Compound; Space group; Functional; Theoretical E_gap [eV]
NiRhCu2ZnAl3; R3m; r2SCAN; 0.00
ordered Hg0.5Zn0.5Te; I-42d; HSE06; 0.96